Simulation summary

We ran LAK on tetragonal rhenium aluminum gallium silicide (Re2AlGaSi2) in I-4m2, no. 119 (remark: doubtful: it includes the strain energy of another functional's geometry) and found that its formation energy per atom is -0.41 eV/atom. When Hf$_2$MnCdC in P4/mmm is calculated with r2SCAN (remark: doubtful: a missing or small moment may come from starting with too little spin, or none), the formation energy per atom is -0.27 eV/atom. When MgHg$_2$S$_3$ in Cc is calculated with r2SCAN, the formation energy per atom is -0.70 eV/atom. When CeFe2Al3 in P6/mmm is calculated with r2SCAN (remark: doubtful), the formation energy per atom is -0.28 eV/atom. When C$_{28}$H$_{18}$N$_6$ in P$\bar{1}$ is calculated with r²SCAN+D3(BJ), the formation energy per atom is 0.04 eV/atom. We ran RPA@r²SCAN on Mg$_6$TiO$_8$ in Fm$\bar{3}$m and found that its formation energy per atom is -3.07 eV/atom. We ran PBEsol on B$_2$Al$_3$InN$_6$ in P1 and found that its formation energy per atom is -0.97 eV/atom. When Ba$_3$VN$_3$ in Cmcm is calculated with vdW-DF-cx (remark: doubtful: it includes the strain energy of another functional's geometry), the formation energy per atom is -1.20 eV/atom.